We ran RPBE on Si at the Σ19 (116)[1-10] symmetric tilt grain boundary in bcc W (one solute atom per 0.62 nm²) (remark: the same calculation in r2SCAN missed its lab check) and found that its E$_{seg}$ at the most favorable segregation site, relative to a substitutional site in bulk W (negative if bound) is -2.05 eV.
When Ta at the coincidence-site interface joining W(001) to TiN(001) (one impurity atom per 0.80 nm², near-coincidence match of 8:9 surface cells, in-plane rotation 45°, misfit accommodated by straining TiN -0.2% and -0.2%) is calculated with RPBE (remark: not checked against measurements; an idealized interface, with no sites tried inside the TiN), the E$_{seg}$ at the most favorable segregation site, relative to a substitutional site in bulk W (negative if bound) is -0.10 eV.